Simulation summary

With MACE-MPA-0+D3(BJ) (machine-learned potential), we obtain for monoclinic Mo4S4Se6W (space group Cm) a mean atomic volume of 19.1 Å^3/atom.
Calculations on cubic H6KLiNaRh (space group F-43m) with LDA yield a mean atomic volume of 10.1 Å^3/atom.
Calculations on Sc3CuZn3Si2 (space group P-62m) with vdW-DF-cx yield a mean atomic volume of 15.9 Å^3/atom.
Calculations on monoclinic NaPb2RbSb2 (space group Cm) with HSE06 yield a mean atomic volume of 36.9 Å^3/atom.